First-principles data

Task: estimate the HSE06 result for monoclinic AgRu(SO4)2 (C2/m).
Answer: max abs(m) in Ru atomic spheres 0.65 μB

Q: What does r2SCAN+rVV10 give for monoclinic TlGeSbSe3 (P21/m)?
A: The average net Bader charge per Tl atom is 0.56 e, the average net Bader charge per Ge atom is 0.56 e, the average net Bader charge per Sb atom is 1.05 e and the average net Bader charge per Se atom is -0.72 e.

Task: estimate the r²SCAN result for ScZrS3 (P21/m).
Answer: zz component of the Sc electric-field-gradient tensor in its principal axis system -0.86 ×10²¹ V/m², asymmetry parameter η of the Sc EFG tensor 0.08, Sc quadrupolar coupling constant C_Q (absolute value) 4.58 MHz, highest ν_NQR(Sc) 0.981 MHz, zz component of the Zr electric-field-gradient tensor in its principal axis system -2.68 ×10²¹ V/m² and asymmetry parameter η of the Zr EFG tensor 0.78

Task: estimate the r²SCAN result for hexagonal YbHg2 (P6/mmm).
Answer: Yb 5d PDOS per atom integrated over occupied states 2.3, occupied Yb 5d band center relative to the Fermi level -3.08 eV, Yb 4f PDOS per atom integrated over occupied states 13.8, occupied Yb 4f band center relative to the Fermi level -0.33 eV, Hg 5d PDOS per atom integrated over occupied states 9.9 and occupied Hg 5d band center relative to the Fermi level -7.74 eV

Task: estimate the r²SCAN result for orthorhombic ThAl (Cmcm) (remark: metallic, and in good metals electrons carry most of the heat).
Answer: K/μ 1.80, speed of sound (longitudinal) 4.04 km s⁻¹, speed of sound (transverse waves) 2.28 km s⁻¹, Debye sound velocity v_D 2.54 km s⁻¹, Debye temperature 252 K and κ_L,min 0.53 W/m·K

Q: What does r²SCAN give for tetragonal LaSc2Pd3 (P4/mmm)?
A: The E_f is -0.85 eV/atom.

Q: What does r2SCAN+U give for SrMn(CO3)2 (R-3)?
A: The maximum local spin magnetic moment μ_spin within a sphere is 4.29 μB.

Task: estimate the r²SCAN result for tetragonal Ca4Mg3Cu (P4/mmm).
Answer: E_f -0.04 eV/atom